{"formula": "InIrO4", "sg": "P2_1/c", "xc": "HSE", "remark": "doubtful", "computed band gap [eV]": 0.34}
{"formula": "V5Co", "sg": "Cmmm", "case": "(010) surface, 12.2 Å film", "xc": "HSE", "computed band gap [eV]": 0.00}
{"formula": "VCrRbCl6", "case": "film, in (11-20) orientation,, about 9 Å thick", "xc": "SOGGA", "remark": "doubtful: the gap is so narrow that the bands may be crossed or inverted", "computed band gap [eV]": 0.09}
{"formula": "TiSrO3", "sg": "P2_1/m", "case": "(100) surface plane, 5.4 Å film", "xc": "r²SCAN", "computed band gap [eV]": 4.10, "expt.": "bulk TiSrO3 (Pm-3m): band gap 3.2 eV (298 K)"}
{"formula": "Mo2NbTiN4", "sg": "P-6m2", "case": "(11-20) surface plane, 7.1 Å film", "xc": "HISS", "computed band gap [eV]": 0.00}
{"formula": "Bi2In3SbS6", "sg": "Cm", "xc": "HSE", "computed band gap [eV]": 1.27}
{"formula": "PbBi2SnO6", "sg": "R3", "xc": "PBEsol0", "computed band gap [eV]": 3.64}
{"formula": "MnSe2O5", "sg": "C2/c", "case": "(001) surface, 10.2 Å film", "xc": "PBEsol+DMFT", "computed band gap [eV]": 3.48}
{"formula": "Al3NiNb2", "sg": "P6_3/mmc", "case": "(10-10) surface plane, 13.3 Å film", "xc": "GGA-PBEsol", "computed band gap [eV]": 0.00}
{"formula": "NbRuCu", "sg": "I4mm", "case": "(110) surface, 9.1 Å film", "xc": "BEEF-vdW", "computed band gap [eV]": 0.00}
{"formula": "Y2RhNiAl", "case": "(100) film, about 8 Å thick (on the ordered crystal's own axes), with In for the outermost Al", "xc": "r²SCAN", "computed band gap [eV]": 0.00}
{"formula": "InGa2Al2P5", "sg": "Cm", "case": "(010) surface, 3.9 Å film", "xc": "HSE", "computed band gap [eV]": 2.77}
{"formula": "MgZr6Bi2", "sg": "P-62m", "case": "(10-10) surface, 20.2 Å film", "xc": "HSE", "computed band gap [eV]": 0.00}
{"formula": "Ag2Sr2AsSb", "sg": "Amm2", "xc": "GGA-PBEsol", "computed band gap [eV]": 0.00}
{"formula": "Ti2GeWC4", "sg": "Cm", "xc": "GGA-PBEsol", "computed band gap [eV]": 0.00}
{"formula": "AlRh8", "sg": "I4/mmm", "case": "(110) surface plane, 22.7 Å film", "xc": "HSE", "computed band gap [eV]": 0.00}
{"formula": "BiTlNaRb", "case": "film, in (11-20) orientation,, about 11 Å thick (on the ordered crystal's own axes), with Li for the outermost Na", "xc": "HSE", "computed band gap [eV]": 1.05}
{"formula": "SrLi2Na2P2", "sg": "R-3m", "case": "(11-20) surface plane, 8.8 Å film", "xc": "HSE", "computed band gap [eV]": 1.51}
{"formula": "CrRh2", "sg": "P63/mmc", "xc": "SCAN+rVV10", "computed band gap [eV]": 0.00}
{"formula": "MnInF3", "sg": "C2/m", "case": "(100) surface plane, 21.6 Å film", "xc": "HSE", "remark": "not the ground state; doubtful: two programs disagree under PBEsol", "computed band gap [eV]": 3.27}
{"formula": "FeCr2MnMo2", "sg": "C2/m", "xc": "HSE", "computed band gap [eV]": 0.00}
{"formula": "AuCu3-type Sn3Yb", "case": "(111) surface plane, 5.3 Å film", "xc": "r2SCAN+D3(BJ)", "remark": "4f levels left out", "computed band gap [eV]": 0.00}
{"formula": "HfTi2Sb", "sg": "Cmcm", "case": "(110) surface, 7.6 Å film", "xc": "HSE", "computed band gap [eV]": 0.00}
{"formula": "BSi2P", "sg": "I-42d", "xc": "HSE", "computed band gap [eV]": 0.96}
{"formula": "Ga4Co5Ge", "sg": "P4/mmm", "xc": "GGA-PBEsol", "computed band gap [eV]": 0.00}
{"formula": "SrMnRhGe2", "case": "(100) film, about 8 Å thick, with Cu for the outermost Mn", "xc": "HSE", "computed band gap [eV]": 0.00}
{"formula": "K5AuCl4", "sg": "C2/m", "case": "(110) surface, 12.6 Å film", "xc": "HSE12s+SOC", "computed band gap [eV]": 3.73}
{"formula": "Mg2ZrRh", "sg": "I4/mmm", "case": "(100) surface, 10.7 Å film", "xc": "HSE", "computed band gap [eV]": 0.00}
{"formula": "cubic MoC", "sg": "Fm-3m", "xc": "PBEsol+DMFT", "computed band gap [eV]": 0.00, "expt.": "band gap 0 eV (NaCl type, a metal, no gap)"}
{"formula": "MnTlCs2Cl6", "sg": "Fm-3m", "case": "(110) surface plane, 11.2 Å film", "xc": "LDA", "computed band gap [eV]": 0.00}
{"formula": "Ag2GeSSe2", "sg": "Cmc2_1", "case": "(010) surface plane, 10.7 Å film", "xc": "HSE", "computed band gap [eV]": 1.70}
{"formula": "ZrSc2N3", "sg": "Immm", "xc": "HSE12s", "computed band gap [eV]": 0.00}